First-principles data

| formula | space group | method | atomic volume [A^3/atom] |
|---|---|---|---|
| orthorhombic Ta1 W3 | Ama2 | PET-MAD-S 1.6 (machine-learned potential) | 17 |